First-principles data

1. fluorinated silica glass (SiOF) at 7 at.% F (simulated as Si<sub>36</sub>F<sub>8</sub>O<sub>68</sub>), one Kr atom: r²SCAN+rVV10 (remark: not checked against measurements; the glass is a bond-switching model) barrier to permeation (highest point of the easiest path through the glass, relative to the free gas, median over 5 cells) 0.92 eV, barrier to permeation with zero-point energy (highest point of the easiest path through the glass, relative to the free gas, median over 5 cells) 0.93 eV, barrier to diffusion (highest point of the easiest path through the glass, relative to the lowest site, median over 5 cells) 1.20 eV, barrier to diffusion with zero-point energy (highest point of the easiest path through the glass, relative to the lowest site, median over 5 cells) 1.21 eV
2. Si<sub>40</sub>C<sub>44</sub>H<sub>60</sub> model of a-SiC:H at 42 at% H, one Kr atom, at one supercell's bottleneck, with a closest Kr–H contact of 2.46 Å and its centre 1.53 Å from the nearest atom of the empty host: PBE0-D3(BJ) on r²SCAN+rVV10 geometries (remark: not checked against measurements; the glass is a bond-switching model) barrier to permeation (highest point of the easiest path through the glass, relative to the free gas) 1.51 eV, barrier to diffusion (highest point of the easiest path through the glass, relative to the lowest site) 1.61 eV
3. amorphous silicon oxycarbide with 9% C and no H (modelled as Si42C10O64), one Cl2 molecule: rev-vdW-DF2 on r²SCAN+rVV10 geometries (remark: not checked against measurements; the glass is a bond-switching model; for the intact gas, which may also react with the glass; may be too low, as a cell with no path isn't counted; in some cells the top is approximate, as no saddle converged) barrier to permeation (highest point of the easiest path through the glass, relative to the free gas, median over 4 cells) 0.96 eV, barrier to diffusion (highest point of the easiest path through the glass, relative to the lowest site, median over 4 cells) 1.56 eV
4. amorphous SiO2 with one OH group to six Si (modelled as Si36O75H6), one HF molecule, at one cell's bottleneck, in a ring of 9 Si and 9 O atoms, centred 2.14 Å from the nearest atom of the undisturbed glass, closest contact H to O 1.54 Å: r²SCAN+rVV10 (remark: not checked against measurements; the glass is a bond-switching model) barrier to permeation (highest point of the easiest path through the glass, relative to the free gas) 0.26 eV, barrier to diffusion (highest point of the easiest path through the glass, relative to the lowest site) 0.82 eV, zero-point correction to the barrier to permeation 0.09 eV
5. Si<sub>27</sub>C<sub>18</sub>O<sub>45</sub>H<sub>54</sub> supercell representing low-k OSG (SiCOH) with 2 terminal methyls per 3 Si, one HCl molecule, at one supercell's bottleneck, with a closest H–O contact of 1.78 Å and its centre 1.64 Å from the nearest atom of the empty host: r²SCAN+rVV10 (remark: not checked against measurements; the glass is a bond-switching model; what the saddle joins is unconfirmed; one of the path's saddles is unconfirmed, so the barrier may be too low; a lower path may be missing; the top is approximate, as no saddle converged) barrier to permeation (highest point of the easiest path through the glass, relative to the free gas) 0.11 eV, barrier to diffusion (highest point of the easiest path through the glass, relative to the lowest site) 0.64 eV, zero-point correction to the barrier to permeation 0.06 eV
6. amorphous ZrSiO4, one He atom, at one cell's bottleneck, in a ring of 5 Zr, 4 Si and 9 O atoms, centred 2.05 Å from the nearest atom of the undisturbed glass, closest contact He to O 2.22 Å: r²SCAN+rVV10 (remark: this method missed its lab check on average over such films; a learned potential made the glass) barrier to permeation (highest point of the easiest path through the glass, relative to the free gas) 0.47 eV, barrier to diffusion (highest point of the easiest path through the glass, relative to the lowest site) 0.45 eV, zero-point correction to the barrier to permeation 0.06 eV
7. low-k organosilicate glass (SiCOH) with a 1:1 CH3:Si ratio (Si<sub>22</sub>C<sub>22</sub>O<sub>33</sub>H<sub>66</sub> supercell), one triplet O2 molecule, at one supercell's bottleneck, with a closest O–H contact of 2.18 Å and its centre 1.68 Å from the nearest atom of the empty host: r²SCAN+rVV10 (remark: not checked against measurements; the glass is a bond-switching model; the search can miss sites where the gas takes an electron or reacts; what the saddle joins is unconfirmed; the barrier is only a lower bound for its path; a lower path may be missing; the top is approximate, as no saddle converged) barrier to permeation (highest point of the easiest path through the glass, relative to the free gas) 0.31 eV, barrier to diffusion (highest point of the easiest path through the glass, relative to the lowest site) 0.51 eV, zero-point correction to the barrier to permeation 0.03 eV
8. Si<sub>4</sub>O<sub>5</sub>N<sub>2</sub> (amorphous), one H2 molecule, diffusion bottleneck of a single cell, in an Si7N3O4 ring, centered 2.16 Å from the closest atom of the guest-free glass, closest contact d(H–O) = 2.17 Å: PBE0-D3(BJ) on r²SCAN+rVV10 geometries (remark: not checked against measurements; a learned potential made the glass; the top is approximate, as no saddle converged) barrier to permeation (highest point of the easiest path through the glass, relative to the free gas) 0.60 eV, barrier to diffusion (highest point of the easiest path through the glass, relative to the lowest site) 0.74 eV
9. low-density non-crystalline SiO<sub>2</sub>, one N2 molecule, passing through a ring of 8 Si and 8 O at one periodic cell's bottleneck, centred 2.37 Å from the nearest atom of the undisturbed structure, closest contact 2.64 Å between N of the gas and O of the glass: PBE0-D3(BJ) on r²SCAN+rVV10 geometries (remark: not checked against measurements; the glass is a bond-switching model) barrier to permeation (highest point of the easiest path through the glass, relative to the free gas) 0.55 eV, barrier to diffusion (highest point of the easiest path through the glass, relative to the lowest site) 0.79 eV
10. Al<sub>2</sub>SiO<sub>5</sub> (amorphous), one N2 molecule, diffusion bottleneck of a single cell, in an Al3Si3O6 ring, centered 1.59 Å from the closest atom of the guest-free glass, closest contact d(N–O) = 2.37 Å: PBE0-D3(BJ) on r²SCAN+rVV10 geometries (remark: not checked against measurements; a learned potential made the glass; bonds of the glass change) barrier to permeation (highest point of the easiest path through the glass, relative to the free gas) 2.47 eV, barrier to diffusion (highest point of the easiest path through the glass, relative to the lowest site) 2.79 eV
11. Zr<sub>2</sub>Al<sub>2</sub>O<sub>7</sub> (amorphous), one He atom: PBE0-D3(BJ) on r²SCAN+rVV10 geometries (remark: not checked against measurements; a learned potential made the glass) barrier to permeation (highest point of the easiest path through the glass, relative to the free gas, median over 5 cells) 1.94 eV, barrier to diffusion (highest point of the easiest path through the glass, relative to the lowest site, median over 5 cells) 1.58 eV
12. sp²-hybridized amorphous BN, one Ar atom, passing through the bottleneck of one cell (ring of 6 B and 6 N), centred 1.79 Å from the nearest atom of the undeformed glass, tightest contact Ar to B at 2.42 Å: r²SCAN on r²SCAN+rVV10 geometries (remark: not checked against measurements; the glass is a bond-switching model) barrier to permeation (highest point of the easiest path through the glass, relative to the free gas) 4.67 eV, barrier to diffusion (highest point of the easiest path through the glass, relative to the lowest site) 4.78 eV
13. H<sub>12</sub>Si<sub>108</sub> model of a-Si:H with 10% H, one Ar atom, within the 12-membered silicon ring at a single cell's bottleneck, centred 2.18 Å from the nearest atom of the undeformed glass, tightest contact 2.61 Å between Ar and Si: rev-vdW-DF2 on r²SCAN+rVV10 geometries (remark: not checked against measurements; a learned potential made the glass) barrier to permeation (highest point of the easiest path through the glass, relative to the free gas) 4.86 eV, barrier to diffusion (highest point of the easiest path through the glass, relative to the lowest site) 4.75 eV
14. borophosphosilicate glass with a 3:2:14 molar ratio of boron to phosphorus to silicon (model composition Si<sub>28</sub>B<sub>6</sub>P<sub>4</sub>O<sub>75</sub>), one Xe atom, diffusion bottleneck of a single cell, in an Si5B2O7 ring, centered 2.01 Å from the closest atom of the guest-free glass, closest contact d(Xe–O) = 2.71 Å: rev-vdW-DF2 on r²SCAN+rVV10 geometries (remark: not checked against measurements; the glass is a bond-switching model; bonds of the glass change; counted from a lower form of the glass) barrier to permeation (highest point of the easiest path through the glass, relative to the free gas) 3.45 eV, barrier to diffusion (highest point of the easiest path through the glass, relative to the lowest site) 3.49 eV
15. hydrogenated amorphous silicon carbonitride (SiCN:H) with 39% H (modelled as Si36N22C28H54), one triplet O2 molecule, at one cell's bottleneck, in a ring of 12 Si, 5 C and 7 N atoms, centred 1.47 Å from the nearest atom of the undisturbed glass, closest contact O to H 2.00 Å: rev-vdW-DF2 on r²SCAN+rVV10 geometries (remark: not checked against measurements; the glass is a bond-switching model; the search can miss sites where the gas takes an electron or reacts) barrier to permeation (highest point of the easiest path through the glass, relative to the free gas) 1.14 eV, barrier to diffusion (highest point of the easiest path through the glass, relative to the lowest site) 1.43 eV
16. Si<sub>2</sub>N<sub>2</sub>O (amorphous), one Kr atom: r²SCAN+rVV10 (remark: not checked against measurements; a learned potential made the glass) barrier to permeation (highest point of the easiest path through the glass, relative to the free gas, median over 5 cells) 6.46 eV, barrier to permeation with zero-point energy (highest point of the easiest path through the glass, relative to the free gas, median over 5 cells) 6.49 eV